Simulation summary

Within HSE06 ΔSCF on r²SCAN+rVV10 geometries, an N atom (bonded to 2 C, and to Al of the surface) of intact adsorbed pyridine on hydroxylated α-Al2O3(1-102), with 4.1 terminal OH and 4.1 bridging OH per nm² (coverage 0.82 per nm²) (remark: not checked against measurements) is found to have a N 1s binding energy shift referenced to N bonded to 2 C in gaseous C5H5N of 0.10 eV.
An In atom (bonded to 6 O; 3.76 Å from the defect) at an O vacancy (charge 0; the missing O was bonded to 3 In; nearest metals In at 1.7 Å, In at 2.3 Å, In at 2.5 Å, In at 3.0 Å and In at 3.2 Å) in amorphous In-Zn oxide (In:Zn = 2:1) was studied in HSE06 on r²SCAN geometries (remark: such values missed their lab check, which had only other elements; a learned potential made the glass; the structure isn't a minimum in HSE06), where its ¹¹⁵In nuclear quadrupole coupling constant (C_Q) equals 148 MHz.
the aqueous cleavage of the Ge-O bond of Ge(GeH3)3-OGeH3 (a cluster model of germanium's native oxide) by HCl (3 further explicit waters, etchant at 1 mol/L, its parts already together, an alternative to the lowest path found, direct path with no adduct) was studied in r²SCAN-D4/SMD//B3LYP-D4 (remark: this method missed its lab check), where its Gibbs free energy barrier at 25 °C (largest rise from the reactants or any preceding minimum) equals 30.2 kJ mol⁻¹.
Within rev-vdW-DF2, ring-closed C(CH)CCHCHCH adsorbed on the aluminum-terminated (10-11) face of Ni2Al3 is found to have a shortest adsorbate-to-substrate C–Al bond distance of 2.00 Å and a length of the longest C-C bond within the adsorbed species of 1.47 Å.
the gas-phase silylation Sc(Me-amd)Cp2 + Si2H6 → Sc(SiH3)Cp2 + SiH3N(C(CH3)(NCH3))(CH3) (Me-amd: N,N'-dimethylacetamidinate) was studied in ωB97M-V//ωB97X-D3(BJ), where its transmission coefficient κ (Eckart tunneling, highest TS, 100 °C) equals 1, its transmission coefficient κ (Eckart tunneling, highest TS, 200 °C) equals 1, its transmission coefficient κ (Eckart tunneling, highest TS, 300 °C) equals 1 and its transmission coefficient κ (Eckart tunneling, highest TS, 400 °C) equals 1.
Within r²SCAN molecular dynamics, one impact of a neutral 50 eV Ar atom on bare W(110) (incident along the normal, on a line that passes 1.57 Å from W at the top and 1.69 Å from W at the top, slab at 0 K, depths below the host's highest atom, negative above it) (remark: one trajectory, not a mean) is found to have a potential energy gained by the system at time 28.2 fs of 25.73 eV, a potential energy gained by the system at time 34.9 fs of 24.41 eV, a potential energy gained by the system at time 39.4 fs of 33.40 eV, a potential energy gained by the system at time 49.1 fs of 13.92 eV, a potential energy gained by the system at time 67.7 fs of 19.17 eV and a potential energy gained by the system at time 92.3 fs of 20.55 eV.
Rh interstitial in a-Si4O5N2 (charge 0, mean over cells' lowest sites) was studied in DFT-r2SCAN (remark: this method missed its lab check; a learned potential made the glass), where its nearest-neighbour distance from Rh equals 2.03 Å.
A C atom (in C5HF6O2, which has no bond to the surface; bonded to H and 2 C) of reacted hexafluoroacetylacetone (enol) (split into C5HF6O2 (with no bond to the surface) and H (on N)) on (3NH2 + NH3)/GaN(0001) with one adsorbate on each top-layer Ga (coverage 0.95 per nm²) was studied in HSE06 ΔSCF on r²SCAN+rVV10 geometries (remark: not checked against measurements; the slab has an unscreened polarization field; other products may be lower), where its C 1s core-level shift relative to C bonded to H and 2 C in gas-phase Hhfac equals -3.48 eV.